Calculated properties

formula & system & method & remark & ¹⁷O quadrupole coupling constant (C_Q) [MHz] & EFG asymmetry parameter η \\
\hline
amorphous InGaZnO4 of low density (5.53 g/cm³) & O atom (neighbours In at 2.07 Å (which has 4 O), Zn at 2.12 Å (4 O), In at 2.14 Å (5 O), In at 2.18 Å (5 O); 2.53 Å from the defect) at an O vacancy holding one H (charge +1; as H on metal; the missing O was bonded to 1 In, 1 Ga and 1 Zn; nearest metals Ga at 1.7 Å, Zn at 2.0 Å, In at 2.3 Å, Ga at 2.8 Å and Ga at 3.3 Å) & LAK on r²SCAN geometries & such values missed their lab check; a learned potential made the glass; includes a lasting rearrangement of the glass & -3.28 & 0.81 \\